DFT results

formula, symmetry, method, net spin moment [Bohr magnetons per atom]
KTl2CrF6, "Fm-3m, #225", r2SCAN+U, 0.30